Calculated properties

Compound; Symmetry; Case; Theory; Average Be–O bond length over 2 bonds to the defect Be [Å]
beta-Ga2O3; C2/m; Be on Ga's site next to Zr on Ga's site, charge 0, at a 4-fold site of Ga and a 6-fold site of Ga, C1 symmetry; PBEsol at r2SCAN's lattice; 1.653